Computed values

With PET-MAD-S 1.6 (machine-learned potential), we obtain for C substituting for Se in PdSe [P42/m] (1 in 16) a substitutional energy of 3.9 eV.

Calculations on SrLa5In4 [P4/mmm] with r2SCAN+rVV10 yield an electronic density of states near the Fermi level (within about 0.4 eV) of 0.923 states/eV per atom.

Calculations on TaTiNb4Ge4 [P4/m] with rMS-RPBEl yield a power reflection coefficient at 589 nm of 52.82 %, an index of refraction at 589 nm of 3.039, an extinction coefficient at 589 nm of 3.074, an index of refraction at 193 nm of 2.308 and an extinction coefficient at 193 nm of 2.923.

Calculations on a substitutional vanadium impurity at the molybdenum site (site 1 of 3) in WMo3SSe7 [P3m1] (1 out of 12) with rVV10 yield a substitutional energy of 0.0 eV.

With PBEsol, we obtain for SrAl4Ga2 [Pmm2] (remark: doubtful: the cell and its end members may not have kept one structure) a ΔE_mix vs. P4/mmm SrGa6 and P4/mmm SrAl6 of -19.60 meV/atom.

With r2SCAN, we obtain for S substituting for Te (site 1 of 3) in Sc4SiTe3 [P2/c] (1 in 12) a substitutional energy of -1.2 eV.

With r2SCAN, we obtain for N substituting for O (site 1 of 3) in FeSeO4 [Pmn21] (6.25% N) (remark: not the ground state) a unit cell dimension a of 6.004 Å, a unit-cell parameter b of 4.983 Å, a cell length c of 4.764 Å, an avg. dopant–NN distance of 1.645 Å and a ΔV/V (per-atom volumes) of -0.931 %.

Calculations on TiNbNi2Zn2 (10-10) [P-3m1] (14.7 Å slab) with HSE06 yield a computed bandgap energy of 0.0 eV.

With PBEsol, we obtain for the neutral lanthanum vacancy (site 1 of 2) in La8Sn5Te [I-4] (simulation box of 28 atoms) an electronic density of states near the Fermi level (within about 0.4 eV) of 0.753 states/eV per atom.

Calculations on a substitutional cadmium impurity at the gallium site (site 2 of 2) in hexagonal digallium trisulfide (1 out of 12) with PET-OMat-S (machine-learned potential) yield a substitutional energy of 1.1 eV.

Calculations on MgP2 [Pna2_1] with PBEsol yield an average volume per atom of 23 Å³ per atom.

With WC, we obtain for SnPtGe (110) [F-43m] (11.0 Å slab) an E_vac − E_F of 4.6 eV.

Calculations on Sc6Bi3SbTe2 [C2] with PBEsol yield an average volume per atom of 25 Å³ per atom.

Calculations on a neutral O vacancy (site 1 of 6) in CdZn2O3 [Pm] (24-atom cell, from the pure elements) with r2SCAN yield an E_form of 2.9 eV.

With rev-vdW-DF2, we obtain for a substitutional lutetium impurity at the yttrium site (next to 6 Zn) in YZnSn [P6_3/mmc] (1 out of 12) (remark: doubtful: it includes the strain energy of another functional's geometry) a substitutional energy of 0.4 eV.

With TPSS, we obtain for Mg14NiSn [Amm2] an electronic density of states near the Fermi level (within about 0.4 eV) of 0.403 states/eV per atom.

Calculations on the neutral hafnium vacancy in Hf2Ti3Rh [R-3m] (simulation box of 24 atoms) with GAM yield an electronic density of states near the Fermi level (within about 0.4 eV) of 1.382 states/eV per atom.

With SevenNet-0 (machine-learned potential), we obtain for MgIr8 [I4/mmm] (remark: without LO-TO splitting) a top zone-centre optical mode of 277 cm^-1.

With GFN1-xTB (tight binding), we obtain for CSi7 [C2/m] an average volume per atom of 21 Å³ per atom.

With LDA, we obtain for Y5PtZn4 (101) [P4/mmm] (13.8 Å slab) an electronic density of states near the Fermi level (within about 0.2 eV) of 1.015 states/eV per atom.

Calculations on Ru6CoRhAl8 [Cmmm] with BEEF-vdW (remark: doubtful) yield an electronic density of states near the Fermi level (within about 0.4 eV) of 0.672 states/eV per atom.

With HSE06, we obtain for the neutral oxygen vacancy (site 2 of 5) in CrPO5 [Cc] (28-atom cell, chemical potentials of the pure elements) (remark: doubtful: it includes the strain energy of another functional's geometry) an E_form of 1.8 eV.

With PBEsol, we obtain for the (001) surface of Ba3GeO [Pnma] (3.7 Å film) a surface formation energy of 0.5 J m⁻².

With SCAN+rVV10, we obtain for B substituting for Si (next to 2 Ge and 2 Si) in SnGe3Si6 [I-4m2] (1 in 30) (remark: doubtful: it includes the strain energy of another functional's geometry) a substitutional energy of 0.8 eV.